Simulation summary

## Ti-doped tetragonal Hf0.5Zr0.5O2 (P42/nmc) with 6.25% of the cation sites substituted, clamped to the polar phase's (001) plane at -2% biaxial strain, in its own lowest orientation, one quasi-random Hf15Zr15Ti2O64 cell
r2SCAN+rVV10 results
mean Born charge of titanium: 5.12 e
mean Born charge of hafnium: 5.37 e
mean Born charge of zirconium: 5.44 e
mean Born charge of oxygen: -2.69 e

## polar orthorhombic (Pca21) HfO2 with Ti on 6.25% of the cation sites, (001) film at +2% biaxial strain, one quasi-random Hf30Ti2O64 cell
r2SCAN+rVV10 results
mean Born charge of titanium: 5.22 e
mean Born charge of hafnium: 5.23 e
mean Born charge of oxygen: -2.61 e

## polar orthorhombic (Pca21) HfO2 with Ti on 3.12% of the cation sites, stress-free, one quasi-random Hf31TiO64 cell
r2SCAN+rVV10 results
mean Born charge of titanium: 5.16 e
mean Born charge of hafnium: 5.22 e
mean Born charge of oxygen: -2.61 e

## Ti-doped m-HfO2 (P21/c), 12.5 cat% Ti, clamped to the polar phase's (001) plane at -2% biaxial strain, in its own lowest orientation, one quasi-random Hf28Ti4O64 cell
r2SCAN+rVV10 results
mean Born charge of titanium: 5.15 e
mean Born charge of hafnium: 5.20 e
mean Born charge of oxygen: -2.60 e